First-principles data

[r²SCAN+rVV10] tetragonal P42/nmc HfO₂ with Er substituting 6.25% of the cation sites and charge-compensating vacancies on 1.56% of the O sites, Hf₃₀Er₂O₆₃ SQS supercell, one configuration, matched to the polar phase's (111) plane at -2% biaxial strain, own lowest-energy orientation (remark: the tetragonal cell is distorted, and is tetragonal only on average): average in-plane stress (positive = tensile, negative = compressive) = -1.1 GPa